Q: What does SG4 give for Ca$_3$Hf$_2$ZrSb$_6$ (space group Cm, no. 8)?
A: The average volume per atom is 27.3 Å³ per atom.